First-principles data

## Si_Al defect near the interface between amorphous Al2O3 and the amorphous SiO2 beneath it, 0.1 Å into the amorphous Al2O3 from interface 2, at a site bonded to 4 O
HISS results
remark: one site in one model; a metastable level in HSE06; includes a wider rearrangement of the stack; not converged with the cell's size; the same calculation in HSE06 missed its lab check
(0/-1) charge transition level above the a-Al2O3 VBM: 4.14 eV